Calculated properties

the AlB2-type CaGa2 (11-22) surface (P6/mmm, #191) was studied in r2SCAN meta-GGA, where its work function equals 3.31 eV.